Calculated properties

Compound, Symmetry, System, Theory, Remark, Result
β-Si₃N₄(101̄0) slab capped with 4.5 NH₂/nm² and 4.5 NH/nm², -, "etch step (*N)3Si(NH2) + HF(g) → (*N)3SiF + NH3(g) (HF replacing NH2), simulation box with 1.32 nm² in-plane area", r²SCAN+rVV10, -, product Si-F bond length (new bond) 1.62 Å
the gas-phase dissociative ionization e⁻ + ScCl3 → ScCl2⁺ + Cl + 2 e⁻, -, -, CCSD(T)//ωB97X-D3(BJ), not checked against measurements, "E_th (thermochemical, 0 K) 12.38 eV"
the gas-phase dissociative electron attachment e⁻ + TiCl2I → TiClI + Cl⁻, -, -, CCSD(T)//ωB97X-D3(BJ), not checked against measurements, "E_th (thermochemical, 0 K) 0.98 eV"
adsorbate-free Ru(0001), -, "surface Ru atom (bonded to 9 Ru, and to Cl of the adsorbate; level with the adsorbate-free surface's top heavy atom; one of 6 alike) beside reacted InCl3 (split into ClIn (on Ru) and 2 × Cl (on Ru)), adsorption density 0.99 nm⁻²", PBEsol ΔSCF on r²SCAN+rVV10 geometries, "its lab check passed, but had no case like this; other products may be lower", Fermi-referenced Ru 3d5/2 XPS binding energy calibrated to a single measured peak 279.77 eV; ΔBE(Ru 3d5/2) vs. the substrate peak -0.23 eV
dissociation of adsorbed AlH(Me-amd) into adsorbed AlH and adsorbed Me-amd on Al/Co-terminated CoAl(110), -, "Me-amd: N,N'-dimethylacetamidinate", RPBE//rev-vdW-DF2, this method puts whole depositions too far uphill, "reaction energy relative to isolated adsorbed species, without coadsorbate interactions 1.38 eV"
amorphous In-Ga-Zn oxide (In:Ga:Zn = 2:1:1), -, "O atom (bonded to 1 In, 2 Ga and 1 Zn; to 2 In and 2 Ga without the defect; 3.55 Å from the defect) at interstitial H (charge -1; as a hydroxyl; nearest metals Ga at 2.4 Å, Ga at 2.7 Å, In at 2.7 Å, Ga at 2.8 Å and Ga at 3.1 Å)", r²SCAN, "not checked against measurements; a learned potential made the glass; the structure isn't a minimum in HSE06; it may ionize in a larger cell; metals trap two of the electrons, and in HSE06 such forms are almost never as stable as charge +1; without the cell's charged background, about 0.2 eV higher per unit of positive charge; with the core hole its sign may differ", "initial-state contribution to the O 1s binding energy shift from the average over O atoms in the defect-free film 0.27 eV; O 1s BE shift (initial state only, same atom, defective minus pristine) -0.07 eV"
zirconium–rhodium neutral-atom pair in isolation, -, "lowest-energy electronic solution found, head-on encounter, energy as E_CM", scalar-relativistic Hartree-Fock, not checked against measurements, minimum internuclear distance at a collision energy of 1000 eV 0.676 Å; minimum internuclear distance at a collision energy of 3000 eV 0.4784 Å
rutile TiO2, -, "(100) film strained 50% of the way to the lattice of IrO2, space group Pnn2, the ideal rutile cell's axes", r²SCAN+rVV10, not checked against measurements; functionals give different space groups, a-axis length 4.546 Å; unit-cell dimension b 4.529 Å; unit cell parameter c 3.056 Å; volume per formula unit 31.45 Å3
tetragonal-phase (P4mm) BaTiO₃(001) with IrO₂-terminated SrIrO₃(001) top and bottom contacts shorted together, -, "17 cation layers, BaO-terminated, cubic perovskite SrIrO₃ strained to match the film, abrupt interfaces, single domain", r²SCAN+rVV10, not checked against measurements, minor principal strain imposed on the electrode to fit the film (positive in tension) 0.1 %; higher principal epitaxial strain of the electrode on the film (tensile positive) 0.1 %
gas-phase dissociative electron attachment e⁻ + SiMe3(SH) → SiMe3⁻ + SH, -, -, CCSD(T)//ωB97X-D3(BJ), not checked against measurements, "E_th (thermochemical, 0 K) 3.12 eV"
Si(100)-(2×1):H with one H per dimer atom, -, "reaction Si-H* + RuCpEt(CO)2 → Si-Ru(C5H5)(CO)2* + C2H6 (RuCpEt(CO)2 = dicarbonyl(cyclopentadienyl)(ethyl)ruthenium), 1.18 nm² of surface per supercell", r²SCAN+rVV10, this method missed its lab check on barriers; a lower path may exist, activation barrier from the adsorbed state 2.04 eV; E_TS relative to the separated reactants 1.53 eV
hydrogenated amorphous silicon carbon nitride (SiCN:H) with 39 at.% H (model composition Si₃₆N₂₂C₂₈H₅₄), -, "reaction Si-N + HCl → Si-Cl + H-N of one molecule with one Si-N bond, one representative bond, length 1.77 Å, reacting Si center with 1 N and 3 C neighbors, departing N with 3 Si at 113° and 119° relative to the bond", r²SCAN on r²SCAN+rVV10 geometries, the same calculation in r2SCAN+rVV10 missed its lab check on reaction energies; the glass is a bond-switching model, "net reaction energy E_rxn (reference: molecule in vacuum and empty glass matrix, negative values favorable) 0.94 eV"
second intermediate in the aqueous cleavage of the Ge-Si bond of Ge(SiH3)(OH)2-SiH3 (a cluster model of SiGe) by HF2⁻ with NH4⁺, -, "3 further explicit waters, etchant at 1 mol/L, its parts already together, associative path; at this point: with the bond broken and a new group on the center", ωB97M-V/SMD//B3LYP-D4, -, Wiberg bond order (WBO) of the germanium–silicon bond to the leaving group 0.03; IAO net charge q(Ge) of the central atom 1.34 e; IAO charge on the leaving Si -0.27 e; WBI of the newly formed Ge–F bond 0.58
"TiN(111), with a full layer of O in the places of the next N, and H on one O in three", -, "reaction OH* + H2 → H* + H2O, 0.93 nm² cell, gas at 10 Pa", transition-state theory on rev-vdW-DF2//r²SCAN+rVV10, r2SCAN+rVV10 missed its lab check on barriers, "common logarithm of the net per-site reaction rate in s⁻¹ at 150 °C, competition from other reactions ignored -28.4; common logarithm of the net per-site reaction rate in s⁻¹ at 250 °C, competition from other reactions ignored -22.4; common logarithm of the net per-site reaction rate in s⁻¹ at 350 °C, competition from other reactions ignored -18.4; common logarithm of the net per-site reaction rate in s⁻¹ at 450 °C, competition from other reactions ignored -15.5"
cyclo-CH₂CH₂CH₂CH₂CH adsorption structure on NiSi(111) with Ni/Si surface termination, -, -, rev-vdW-DF2, -, "minimum bond length from adsorbed-species carbon to surface silicon 1.91 Å; r_max(C–C), adsorbate-internal bonds 1.56 Å"
cubic BAs, F4̄3m, "tensile loading in the [100] direction, uniaxial stress state", r²SCAN, -, strain perpendicular to both the pulling direction and [010] at 30% axial extension -1.0 %; strain perpendicular to both the pulling direction and [010] at 32.5% axial extension -1.0 %; strain perpendicular to both the pulling direction and [010] at 35% axial extension -1.0 %; strain perpendicular to both the pulling direction and [010] at 37.5% axial extension -1.4 %